Computed values

orthorhombic HfNb8B12 (Immm) | r2SCAN | bulk modulus: 278 GPa
tetragonal CrV3O10 (P-4m2) | r2SCAN+U+rVV10 | bulk modulus: 72 GPa
Y2TaIr3 (P63/mmc) | r2SCAN | bulk modulus: 189 GPa
orthorhombic ErPdGa2 (Cmcm) | r2SCAN | bulk modulus: 111 GPa